Computed values

| crystal | space group | case | theory | remark | result |
|---|---|---|---|---|---|
| hydrogen interstitial defect in a-Sn-Zn-O, Sn/Zn = 1/1 | - | 155-atom sample no. 1 | HSE06 | a learned potential made the glass; the activation energy is too high, to judge by measurements on In-Ga-Zn oxides | macroscopic migration barrier, highest saddle on the easiest long-range path minus deepest-site energy, q = +1 1.49 eV |
| otherwise clean (110)-oriented AlSb surface | - | reaction AsH2C(CH3)3(g) + CH3* → AsHC(CH3)3* + CH4(g) (exchange with a surface group; the molecule's H atom bonds to the surface group's C atom, and the rest of the molecule stays on the surface) at a surface Al atom, a neighbouring Sb bears H, 1.61 nm² cell | r2SCAN+rVV10 | - | Bader charge of reacting Al (TS) 1.96 e; Bader charge of reacting C (TS) -0.67 e; Bader charge of reacting As (TS) -0.03 e; Bader charge of reacting H (TS) 0.17 e |
| Ru(0001)-(2×2) with 0.25 ML of O in hcp sites | - | O atom (in a molecule with no bond to the surface; bonded to C and Si) of intact adsorbed SiMe3(OMe), coverage 0.99 per nm² | r2SCAN ΔSCF on r2SCAN+rVV10 geometries | not checked against measurements | core-level O 1s binding-energy shift (relative to O bonded to C and Si in gaseous SiMe3(OMe), after adding the adsorbate-free surface's work function) -0.41 eV; initial-state part of the O 1s shift (relative to O bonded to C and Si in gaseous SiMe3(OMe), after adding the adsorbate-free surface's work function) 1.88 eV; final-state (screening) part of the O 1s shift (relative to O bonded to C and Si in gaseous SiMe3(OMe), after adding the adsorbate-free surface's work function) -2.29 eV |
| amorphous Ga-Zn oxide (Ga:Zn = 1:1) | - | O atom (neighbours Ga at 1.99 Å (which has 5 O), Zn at 2.00 Å (6 O), Zn at 2.04 Å (4 O), Ga at 2.05 Å (5 O)), defect-free, quenched sample 4, 1 eV broadening, energy scale calibrated to ZnO's measured peak | LAK with a full core hole on r2SCAN geometries | not checked against measurements; a learned potential made the glass | X-ray absorption cross-section σ at O K-edge peak 1 of 2 0.94 Mb; O K-edge XANES peak height (absolute cross section, 2nd of 2 peaks) 0.97 Mb |
| H3PO4-mediated Si–N bond cleavage in the Si(NH2)2(OH)-NHSiH3 cluster model of SiN_x in water | - | 1 further explicit water, etchant at 1 mol/L, associative path | ωB97M-V/SMD//B3LYP-D4 | this method missed its lab check; no saddle was found, so a constrained structure stands in for it | Gibbs free energy change at 25 °C on going from the separated reactants to transition state 4 (breaking of the Si-N bond) -38.1 kJ/mol |
| In2O3 (Ia-3) doped with zirconium to 4.8×10²⁰ cm⁻³ (1.56% of the indium sites) | - | periodic array of neutral dopants, site beside 6 O, at the undoped r2SCAN lattice, site symmetry 2, no spin-orbit coupling | r²SCAN | the same calculation in HSE06 missed its lab check; another form is close in energy, and other methods may prefer it | height of the Fermi level above the valence band top 2.519 eV; increase in the optical gap ΔEg,opt 0.881 eV; optical effective mass of the conduction electrons 0.334 m₀; bare plasma energy 1.40 eV |
| SiH3SiH2 adsorbed on a Rh(111) slab already carrying 2.5 Me-amd per nm² | - | 1.57 nm² cell, Me-amd: N,N'-dimethylacetamidinate | rev-vdW-DF2 | this method missed its lab check on clean surfaces; an adsorbate has partly split | E_f (vs. SiH4(g), H2(g)) -3.94 eV |
| Ca adatom on free-standing 1H-MoSe2 monolayer with a Mo monovacancy | - | - | RPBE on r2SCAN+rVV10 geometries | not checked against measurements; leaving the opening costs more | permeation barrier across the sheet, referenced to the lowest-energy site 1.97 eV |
| fluorinated monoclinic HfO2(-111) surface (18.3 F/nm²) | - | surface Hf atom (bonded to 4 F and 4 O; 2.2 Å below the adsorbate-free surface's top heavy atom) beside intact adsorbed H2O, coverage 0.76 per nm² | PBEsol ΔSCF on r2SCAN+rVV10 geometries | its lab check passed, but had no case like this; the surface is metastable, as it has a lower form; a bond of the surface opens; less sure for a transition metal in a compound | ΔEB(Hf 4f7/2) relative to the substrate line 1.08 eV |
| protonolysis reaction TiBr3I(g) + HI(g) → TiBr2I2(g) + HBr(g) | - | - | ωB97M-V//ωB97X-D3(BJ) | - | Eckart transmission coefficient for the highest-energy transition state at 100 °C 1.2; Eckart transmission coefficient for the highest-energy transition state at 200 °C 1.1; Eckart transmission coefficient for the highest-energy transition state at 300 °C 1.1; Eckart transmission coefficient for the highest-energy transition state at 400 °C 1.1 |
| a-InGaO (In:Ga = 1:2) | - | O atom (bonded to 3 In and 1 Ga; 2.97 Å from the defect) at an O vacancy holding two H (charge +2; as one H on metal and a hydroxyl; the missing O was bonded to 1 In and 2 Ga; nearest metals Ga at 1.9 Å, In at 2.2 Å, Ga at 2.5 Å, Ga at 2.8 Å and Ga at 3.6 Å) | r²SCAN | such values missed their lab check; a learned potential made the glass | C_Q(¹⁷O) -1.34 MHz; quadrupolar asymmetry parameter ηQ 0.70 |
| rhodium monosilicide (RhSi) | Pnma | Os_i center | r²SCAN | not checked against measurements; it pushes an atom of Rh off its site | solution energy of Os relative to bulk Os 3.59 eV |
| a-GaZnO (Ga:Zn = 1:2) | - | O atom (bonded to 2 Ga and 2 Zn; 3.75 Å from the defect) at an O vacancy (charge +2; the missing O was bonded to 4 Zn; nearest metals Zn at 2.4 Å, Zn at 2.5 Å, Zn at 2.7 Å, Zn at 2.8 Å and Zn at 3.2 Å) | LAK on r2SCAN geometries | such values missed their lab check; a learned potential made the glass | C_Q(¹⁷O) 3.35 MHz |
| anatase TiO2 | I41/amd | Bi on Ti's site, net spin 0 μB at charge +1 and 1 μB at charge 0 | r²SCAN | one charge is never the lowest (negative U); such energies were too low in their lab check | optical ionization energy (vertical) for electron detrapping from charge 0 1.28 eV |
| alpha-aluminum(III) oxide | R-3c | Zn_Al–N_O complex, charge +1, spin 1/2, about C1 symmetry, nucleus: Al with 5 O at 1.85 to 1.96 Å and 1 N at 1.94 Å, 1.94 Å from the atom with the most spin | PBEsol on HSE06 geometries | this charge is never the stable one | aluminum-27 nuclear quadrupole coupling eQV_zz/h -4.97 MHz; atomic spin population (Voronoi partitioning) 0.003 electrons |
| Mg-Ti co-doped wurtzite AlN with 16.7% Mg and 16.7% Ti on the cation sites | - | (0001) film at -3% biaxial strain, one quasi-random Al32Mg8Ti8N48 cell | HSE06 on r2SCAN+rVV10 geometries | this method missed its lab check | calculated band gap (counting any defect levels) 2.6 eV |
| polar Pca2₁ phase of ZrO2 with 3.12 cat.% Ge and 3.12 cat.% Sn | - | stress-free, one quasi-random Zr30GeSnO64 cell, uniform polarization reversal with the polar and spacer layers swapping roles | LDA | the same calculation in r2SCAN+rVV10 missed its lab check; real films switch at far lower fields | intrinsic switching field from the maximum slope of the energy path, forward 8.3 MV/cm; backward intrinsic coercive field (maximum-slope estimate from the switching path) 8.2 MV/cm |
| free-standing monolayer 1H-MoS2 with one Nb_Mo substitutional defect and one adsorbed Sr atom | - | where it lands | r2SCAN+rVV10 | the spin state depends on the k-mesh | Hirshfeld moment on Sr 0.00 Bohr magnetons; total spin moment M_tot 1 Bohr magnetons |
| InAl7N8 | Cm | Sr_Al center, an ordered alloy, on the 2a site with 4 N neighbours at a mean 1.91 Å, with the pure elements as reservoirs | rev-vdW-DF2 with HSE06 band edges | not converged with the cell's size; not checked against measurements | formation energy ΔEf with the Fermi level at the center of the bandgap 4.15 eV; most stable charge state with the Fermi level at midgap -1 e |
| 4H-SiC | P63mc | Be on Si's site next to Mg on Si's site, 4H polytype, charge -2, on the Si site with 4 C at 1.88 to 1.89 Å, atom: C with 1 Be at 1.77 Å, 2 Si at 1.84 to 1.85 Å and 1 Mg at 2.18 Å, 1.8 Å from the defect | r2SCAN ΔSCF | such values missed their lab check; the ground state's spin is unsure; less sure, as charge may have moved towards the hole | ΔEB(C 1s) relative to the same site in the perfect lattice -1.67 eV; C 1s core-level shift with respect to the site-averaged pristine bulk value -1.70 eV; final-state term of the C 1s CLS (referenced to the equivalent site in the defect-free bulk) -1.15 eV |
| SiHCl2(ads) on Si-terminated t-MoSi2(112) (Br precoverage = 6.5 nm⁻²) | - | 1.24 nm² cell | rev-vdW-DF2 | the surface itself rearranges; the layer rearranges into a higher form than its reference, and a lower one may exist; the layer has a lower arrangement that the search missed | net adsorbate charge (Bader partitioning of the electron density) -0.47 e; work function change upon adsorption, ΔΦ -0.25 eV; top harmonic vibrational frequency of the adsorbed species 1450 cm-1 |
| layered hexagonal (held flat) AlN with B on 4.17% of the cation sites and Y on 4.17% of the cation sites | - | stress-free, one quasi-random Al44B2Y2N48 cell | r2SCAN+rVV10 | - | average Bader charge of Al 2.52 e; average Bader charge of B 2.21 e; average Bader charge of Y 1.95 e; average Bader charge of N -2.48 e |
| hafnium zirconate (HfZrO4) | Pc | Pt_Hf center, polar orthorhombic phase, Hf and Zr in alternate (001) planes, charge -1, spin 1/2, about C1 symmetry, nucleus: O with 1 Pt at 2.07 Å, 1 Hf at 2.17 Å and 2 Zr at 2.18 to 2.27 Å, 2.07 Å from the atom with the most spin | HSE06 | - | ¹⁷O A-tensor eigenvalue of smallest magnitude -8.42 MHz; ¹⁷O principal hyperfine coupling constant (middle by magnitude) -8.60 MHz; oxygen-17 hyperfine interaction tensor eigenvalue farthest from zero -17.9 MHz; core-polarization contribution to the ¹⁷O isotropic hyperfine coupling constant 1.85 MHz |
| orthorhombic Hf0.5Zr0.5O2(100) on amorphous SiO2 | - | Zr atom (bonded to 7 O at 2.01 to 2.63 Å; 2.5 Å from the defect's centre; 1.5 Å into the orthorhombic Hf0.5Zr0.5O2 from the interface) at an O vacancy with added N (charge +3; spin moment 2 μB; 0.1 Å into the orthorhombic Hf0.5Zr0.5O2 from the interface) in a stack | HSE06 ΔSCF | atoms' shifts narrowly missed their lab check; one small model of the interface; the alloy is an ordered stand-in; the mean of any spin-split line; includes a wider rearrangement of the stack; atoms move off their sites | Zr 3d core-level shift (CLS) referenced to the same atom in the defect-free cell 0.75 eV |
| reaction Hf(CH3O)(MeCp)2(CH3)* + H* → Hf(MeCp)2(CH3)* + CH3OH* on Hf/N-terminated HfN(100) | - | - | harmonic transition-state theory on rev-vdW-DF2 | this method missed its lab check on barriers; the barrier may be far too high, as the path may not begin at the reactant's lowest pose | log10 of the forward reaction rate per site in s⁻¹ at unit coverages and 200 °C -16.5; log10 of the forward reaction rate per site in s⁻¹ at unit coverages and 300 °C -11.5; log10 of the forward reaction rate per site in s⁻¹ at unit coverages and 400 °C -8.0; base-10 logarithm of the per-site reverse rate constant in s⁻¹ at 300 °C and unit coverages 4.4 |
| bare tetragonal SrTiO3(001), TiO2-ended | - | ordered monolayer of the alcohol C4H10O (R-OH → RO* + H*, R = butyl, H* on a surface anion) | BEEF-vdW on rev-vdW-DF2 geometries | not checked against measurements; a small difference, which magnifies errors; at one density or more, protons moved, so the layer isn't quite the equation's product | reaction energy ΔEr per molecule inserted into the monolayer (from 3.30 to 4.95 molecules/nm², negative if downhill) -1.1 eV |
| O in-diffusion at Si-terminated PtSi(011) | - | axes b < a < c, 1.3 O atoms/nm², from its most stable site on the surface to that up to 2.37 Å deep | RPBE + harmonic transition-state theory on rescaled rev-vdW-DF2 geometries and vibrations | not checked against measurements; metastable, as a structure with a displaced host atom lies lower; the saddle leads to a state with a displaced host atom | log₁₀(k/s⁻¹) at 200 °C -17.3; log₁₀(k/s⁻¹) at 300 °C -12.2; log₁₀(k/s⁻¹) at 400 °C -8.6 |
| beta-gallium sesquioxide | - | Li_Ga–Be_Ga complex, charge -2, spin 1/2, on the Ga site with 4 O at a mean 1.84 Å and the Ga site with 6 O at a mean 2.00 Å, about C1 symmetry, nucleus: O with 1 Be at 1.66 Å and 2 Ga at 1.93 Å, 2.6 Å from the atom with the most spin | PBEsol on HSE06 geometries | - | a_iso(¹⁷O) -4.13 MHz; axial component of the ¹⁷O hyperfine tensor, (A∥ − A_iso)/2 -12.7 MHz; CQ(¹⁷O) 4.09 MHz; atomic spin population (Voronoi partitioning) 0.080 electrons |
| a-InZnO (In:Zn = 1:1) | - | O atom (bonded to 3 In and 1 Zn; 3.20 Å from the defect) at interstitial H (charge -1; as a hydroxyl; nearest metals In at 2.6 Å, In at 2.7 Å, In at 3.2 Å, In at 3.2 Å and In at 3.4 Å) | r²SCAN | not checked against measurements; a learned potential made the glass; it may ionize in a larger cell; metals trap two of the electrons, and in HSE06 such forms are almost never as stable as charge +1; without the cell's charged background, about 0.2 eV higher per unit of positive charge; with the core hole its sign may differ | initial-state ΔBE(O 1s) vs. the O mean in the defect-free film 0.05 eV; initial-state contribution to the O 1s binding energy shift, referenced to the same atom with no defect present -0.35 eV |
| wurtzite gallium mononitride | - | Ca_Ga–Be_Ga complex, net spin 1 μB at charge -1 and 0 μB at charge -2 | HISS + one-dimensional multiphonon theory with HSE06 coupling | the pair isn't bound at some charges; from an extrapolated curve; other routes probably dominate; such values missed their lab check badly, and real capture can be far faster | hole-capture cross section of the -2 charge state at 300 K, direct multiphonon process 7.3e-17 cm² |
| a-InGaO (In:Ga = 1:5) | - | Ga atom (bonded to 4 O; 3.20 Å from the defect) at an O vacancy (charge +2; the missing O was bonded to 3 Ga; nearest metals Ga at 2.1 Å, Ga at 2.5 Å, Ga at 2.8 Å, Ga at 3.1 Å and Ga at 3.2 Å) | HSE06 on r2SCAN geometries | such values missed their lab check; a learned potential made the glass | C_Q(⁷¹Ga) 21.3 MHz |
| Ge(110) surface with all other surface sites capped by H | - | reaction GeH3Cl(g) → GeH3* + Cl* (dissociative adsorption) at two bonded surface atoms (bare Ge and bare Ge), 1.36 nm² cell | r2SCAN+rVV10 | - | d(Ge–Ge) at the TS (bond formed) 3.01 Å; transition-state interatomic distance of the Cl–Ge bond made in the reaction 2.41 Å; TS bond length of the Ge–Cl bond that is cleaved 2.44 Å; lower bound on the imaginary frequency of the transition state 167 cm-1 |